- HfZrO4 (Pc), F on O's site next to Sr on Hf's site, polar orthorhombic phase, Hf and Zr in alternate (001) planes, charge 0, spin 1/2, on the O site with 2 Hf and 1 Zr at a mean 2.11 Å, about C1 symmetry, nucleus: Zr with 7 O at 2.06 to 2.21 Å, 3.18 Å from the atom with the most spin: DD-PBE0 on HSE06 geometries (remark: this charge is never the stable one; the defect's images may have set the spin's place; the isotropic part is numerically unsure by about 3 MHz; the isotropic part lacks core polarization) ⁹¹Zr isotropic hyperfine coupling constant 5.75 MHz
- baddeleyite (O$_{2}$Zr), Ge–Cl complex (Ge$_{Zr}$–Cl$_{O}$), charge 0, spin 1/2, on the O site with 3 Zr at a mean 2.09 Å, about C1 symmetry, nucleus: Zr with 6 O at 2.05 to 2.24 Å and 1 Cl at 2.44 Å, 4.57 Å from the atom with the most spin: r²SCAN on HSE06 geometries (remark: this charge is never the stable one; the isotropic part is numerically unsure by about 3 MHz; the isotropic part lacks core polarization; in a test radical the isotropic part was over 25% off the all-electron value) ⁹¹Zr isotropic hyperfine coupling constant -8.91 MHz